Computed values

YbMnSb2 in P4/nmm, Mo substituting for Mn, 1 in 8 | r2SCAN meta-GGA | lattice constant a 4.300 Å | lattice parameter c 10.62 Å | average bond length at the dopant site (12 nearest neighbors) 3.101 Å | volume change per atom -0.770 %
TaRh in Pmma, W substituting for Ta (site 1 of 2), 1 in 12 | r2SCAN meta-GGA | lattice constant a 13.67 Å | b lattice parameter 2.839 Å | lattice parameter c 4.808 Å | average bond length at the dopant site (12 nearest neighbors) 2.787 Å | volume change per atom -0.527 %